Calculated properties

tetragonal ZnAgTl2F6 in I4/mmm, No. 139
functional: HSE06
calculated least direct gap: 2.31 eV
calculated band gap with spin-orbit coupling: 2.12 eV

trigonal HgLi2K3F9 in P-3m1, No. 164
functional: HSE06
sizes of the largest moments within atomic spheres (Hg): 0.58 μB
sizes of the largest moments within atomic spheres (F): 0.24 μB

trigonal NiSeS in P3m1, No. 156
functional: r2SCAN+rVV10
colour CIELAB (L*): 83
colour CIELAB (a*): -2
colour CIELAB (b*): 0.00
colour CIELAB (C*): 2

monoclinic Co3Se2S2 in C2/m, No. 12
functional: r²SCAN
plasma frequency: 0.22 eV
rms Fermi velocity: 1.69 ×10⁵ m/s
lowest plasma frequency: 0.18 eV
highest plasma frequency: 0.25 eV

tetragonal NiCoYSi2 in I-4m2, No. 119
functional: r²SCAN
resistivity times mean free path along worst axis: 15.5 ×10⁻¹⁶ Ω m²
spin polarisation of current: 29 %

tetragonal Bi2SmO4I in P4/mmm, No. 123
functional: r²SCAN
bulk over shear modulus: 1.79
longitudinal sound speed: 3.85 km/s
transverse sound speed: 2.18 km/s
mean sound speed: 2.42 km/s
Debye temperature: 271 K
minimum lattice thermal conductivity: 0.64 W/(m K)

triclinic MoGdO4Br in P-1, No. 2, 155Gd Mössbauer parameters
functional: r²SCAN
mean isomer shift against a source in SmPd3: 0.59 mm/s

V6ZnAl in Amm2
functional: r²SCAN
mean Bader charge (V): 0.19 e
mean Bader charge (Zn): -0.83 e
mean Bader charge (Al): -0.33 e

Sr3Ag2O5 in Immm
functional: r²SCAN
reflectance (450 nm): 13 %
reflectance (550 nm): 16 %
reflectance (633 nm): 27 %
reflectance (650 nm): 29 %

monoclinic Ta2Sr2O7 in C2/m, No. 12
functional: r²SCAN
field gradient Vzz (Sr): 3.90 ×10²¹ V/m²
field gradient's asymmetry (Sr): 0.28
quadrupole coupling size (Sr): 28.8 MHz
highest NQR line (Sr): 4.76 MHz
field gradient Vzz (Ta): 18.0 ×10²¹ V/m²
field gradient's asymmetry (Ta): 0.21

rhombohedral RhTb7I12 in R-3, No. 148
functional: HSE06
remark: 4f levels left out
calculated least direct gap: 0.48 eV
calculated band gap with spin-orbit coupling: 0.45 eV
calculated least direct gap with spin-orbit coupling: 0.48 eV

MgPuI4 in P2/m
functional: r2SCAN+rVV10
volume: 37.6 Å³/atom

hexagonal CaBaSe2 in P6_3/mmc, No. 194
functional: r2SCAN+rVV10
hole mass (in the ab plane): 1.2 m_e
hole mass (along c): 0.23 m_e

orthorhombic Cu2NiY in Cmcm, No. 63
functional: r²SCAN
permittivity at 633 nm (ε1): -2.6
permittivity at 633 nm (ε2): 20

monoclinic CuTeSe2 in Cm, No. 8
functional: HSE06
calculated band gap: 0.00 eV

monoclinic Rh5Y8C12 in C2/m, No. 12
functional: r²SCAN
shear modulus: 62.0 GPa
Young's modulus: 158 GPa
Poisson ratio: 0.27
density: 6.22 g/cm³
hydrostatic bulk modulus: 113 GPa
universal anisotropy index: 0.52